Calculated properties

Task: estimate the G0W0+BSE result for Li2H4O2BrI [Pmm2] (-0.5% uniaxial strain along [001]).
Answer: index of refraction n at a wavelength of 589 nm accounting for electron-hole attraction 1.813

Q: What does HSE06+BSE give for Mg2Ga2S3Te2 [P-3m1] (on the lattice of Mg2Al2S3Te2)?
A: The index of refraction n at a wavelength of 589 nm accounting for electron-hole attraction is 2.995.

Q: What does HSE06+BSE give for Ca2GeO4 [Fddd]?
A: The index of refraction n at a wavelength of 589 nm accounting for electron-hole attraction is 1.849.

Q: What does G0W0+BSE give for baddeleyite-type hafnium dioxide (+3% uniaxial strain along [001], other dimensions held)?
A: The index of refraction n at a wavelength of 589 nm accounting for electron-hole attraction is 2.169.
As measured, HfO2 (monoclinic, P21/c) has a refractive index of 1.88 (film, at 630 nm, sputtered 120 min, 410 nm thick, spectrophotometry).

Q: What does G0W0+BSE give for orthorhombic GeSi3O8 [Cmmm]?
A: The index of refraction n at a wavelength of 589 nm accounting for electron-hole attraction is 1.775.

Q: What does HSE06+BSE give for Bi2LuO4F [C2/m]?
A: The index of refraction n at a wavelength of 589 nm accounting for electron-hole attraction is 2.444.

Task: estimate the HSE06+BSE result for cubic Zn4SeS3 [P-43m].
Answer: index of refraction n at a wavelength of 589 nm accounting for electron-hole attraction 2.627

Q: What does HSE06+BSE give for SrO [P4/nmm]?
A: The index of refraction n at a wavelength of 589 nm accounting for electron-hole attraction is 2.086.
In experiments on SrO (Fm-3m), the refractive index is 1.871 (at 589 nm).

Task: estimate the HSE06+BSE result for orthorhombic AlBN2 [Pmc2_1].
Answer: index of refraction n at a wavelength of 589 nm accounting for electron-hole attraction 2.276

Task: estimate the HSE06+BSE result for BeZnSe2 [P3m1] (-4.5% uniaxial strain along [0001]).
Answer: index of refraction n at a wavelength of 589 nm accounting for electron-hole attraction 2.690

Task: estimate the HSE06+BSE result for tetragonal ZnBe2MgSe4 [P-42m].
Answer: index of refraction n at a wavelength of 589 nm accounting for electron-hole attraction 2.644

Q: What does G0W0+BSE give for MgZn3Ge4O12 [C2]?
A: The index of refraction n at a wavelength of 589 nm accounting for electron-hole attraction is 1.865.

Q: What does HSE06+BSE give for BAs [R-3m] (on the lattice of BP)?
A: The index of refraction n at a wavelength of 589 nm accounting for electron-hole attraction is 3.353.
In the lab, unstrained BAs (zincblende, F-43m) shows a refractive index of 3.04 (at 908 nm).

Q: What does HSE06+BSE give for rhombohedral SnMg2GeO6 [R3]?
A: The index of refraction n at a wavelength of 589 nm accounting for electron-hole attraction is 1.959.

Task: estimate the HSE06+BSE result for Ni2In-type strontium fluoride.
Answer: index of refraction n at a wavelength of 589 nm accounting for electron-hole attraction 1.642
Experiment gives SrF2 (Fm-3m) a refractive index of 1.459 (at 300 nm).

Q: What does HSE06+BSE give for rhombohedral Zn2CdBeS4 [R3m] (+3% biaxial strain in the (0001) plane)?
A: The index of refraction n at a wavelength of 589 nm accounting for electron-hole attraction is 2.536.